Simulation summary

We ran r2SCAN meta-GGA on SrHfGeO5 (space group C2/c) and found that its formation enthalpy is -3.0 eV atom⁻¹.
We ran r²SCAN+D4 on CF2Y2 (space group P-3m1) and found that its formation enthalpy is -2.7 eV atom⁻¹.
When BaCa4Te5 (space group C2/m) is calculated with r²SCAN+rVV10, the formation enthalpy is -1.9 eV atom⁻¹.
When Ag3AuBi4Cr16O56 (space group I4) is calculated with r2SCAN meta-GGA, the formation enthalpy is -1.6 eV atom⁻¹.
When BIr3Yb (space group Pm-3m) is calculated with r2SCAN meta-GGA, the formation enthalpy is -0.6 eV atom⁻¹.
When MnN3Ti2 (space group Cm) is calculated with r2SCAN meta-GGA, the formation enthalpy is -1.4 eV atom⁻¹.
We ran r2SCAN meta-GGA on CaTh4Ge5 (space group I4/m) and found that its formation enthalpy is -0.8 eV atom⁻¹.
When Zr6Ga3Si (space group Amm2) is calculated with r2SCAN meta-GGA, the formation enthalpy is -0.7 eV atom⁻¹.
When Pd5TlY (space group Cmmm) is calculated with r2SCAN meta-GGA, the formation enthalpy is -0.6 eV atom⁻¹.
We ran r²SCANh on AuB16Bi8O48Sc7 (space group P-1) and found that its formation enthalpy is -2.5 eV atom⁻¹.
We ran vdW-DF-cx on Bi2S2Se (space group Pnma) and found that its formation enthalpy is -0.4 eV atom⁻¹.
When Cs4Ge5Sn4 (space group I4mm) is calculated with r²SCAN+rVV10, the formation enthalpy is -0.2 eV atom⁻¹.
When HfPt5Sb2 (space group I4/mmm) is calculated with r2SCAN meta-GGA, the formation enthalpy is -0.8 eV atom⁻¹.
We ran r2SCAN meta-GGA on Ti3Ta2V4C6 (space group C2/m) and found that its formation enthalpy is -0.8 eV atom⁻¹.
When HfO2 (space group C2/m) is calculated with r2SCAN meta-GGA, the formation enthalpy is -3.7 eV atom⁻¹. Measurements on HfO2 (phase not stated) find a formation enthalpy of -1113.7 kJ/mol.
We ran r²SCAN+rVV10 on Ag2Cs2Te4Ti (space group P4_2/mcm) and found that its formation enthalpy is -0.9 eV atom⁻¹.